Calculated properties

HfZrO4 in Pc, Mg on Hf's site next to Y on Hf's site, an ordered alloy / r2SCAN (remark: the host may rearrange around Mg_Hf–Y_Hf(+1); Mg_Hf–Y_Hf can rearrange into a lower defect; the host may rearrange around Mg_Hf(+1); a lower state of Mg_Hf(+1) may be missing) / pairing energy (Mg_Hf^{+1} + Y_Hf^{0} → (Mg_Hf–Y_Hf)^{+1}, energy cost of separating the pair): 0.88 eV